1T-hafnium(IV) sulfide (P-3m1), free-standing 2D crystal, 3 layers / HSE06@PBE / electron affinity (EA): 4.9 eV